1. Ti at a Ru site of the [-111] Σ7 (321) symmetric tilt grain boundary in RuAl with the CsCl structure, substituting for Ru 2.2 Å from the boundary plane, one solute atom per 1.00 nm²: DFT-r2SCAN (remark: not checked against measurements) segregation energy from a substitutional site in bulk RuAl (negative if bound) -0.39 eV